First-principles data

According to HSE12s, Ca2MgS3 [P-3m1, no. 164] has a calculated maximum gap around the Fermi energy of 3.646 eV and a calculated energy separation between the highest filled and lowest empty states of 3.646 eV. At the hybrid DFT (HSE06) level, the (10-10) surface of TlNO2 [P3121] (6.4 Å film) shows an E_vac − E_CBM of 2.66 eV. At the WC level, the KAuTe2(100) surface [P4/mbm, no. 127] (16.1 Å film) shows an E_vac − E_CBM of 4.25 eV. According to MACE-MPA-0 (machine-learned potential), vanadium incorporated on the cadmium sublattice (site 4 of 4) in Cd4HgSeTe4 [Cm, no. 8] (1 in 12) has a substitution energy E_sub of 1.47 eV. At the hybrid DFT (HSE06) level, neutral helium at an interstitial site (He_i) in KHO [P2_1/c, no. 14] (24-atom cell) shows a maximum atomic displacement in the host lattice of 0.119 Å. At the BEEF-vdW level, AgInS2 [Pmn21] (remark: doubtful: it includes the strain energy of another functional's geometry) shows a formation energy per atom of -0.40 eV per atom. According to r2SCAN+rVV10, chlorine incorporated on the tellurium sublattice (Cl_Te) (site 1 of 3) in NbW3S5Te3 [P3m1, no. 156] (1 in 12) (remark: doubtful: the cells may differ in a second way, such as a distortion that only some of them made, so their differences needn't come from the stated change) has a substitution energy E_sub of -0.66 eV. According to DFT (PBEsol), the Ta5Mo4Pt(101) surface [P4/mmm, no. 123] (12.6 Å film) has a surface formation energy of 3.27 J/m2. At the MACE-MPA-0 (machine-learned potential) level, SrMnZrN3 [P2_1/m, no. 11] shows a formation energy per atom of -1.02 eV per atom. According to DFT (r2SCAN), PdPtAg7 [P-6, no. 174] has a formation energy per atom of 0.00 eV per atom. At the GW (G0W0@r2SCAN) level, MnN4H8Cl2 [C2/m] shows a calculated maximum gap around the Fermi energy of 5.658 eV and a calculated energy separation between the highest filled and lowest empty states of 5.658 eV. According to hybrid DFT (HSE06), Pt2AuZn [P4/mmm, no. 123] has a calculated band-gap energy of 0.00 eV.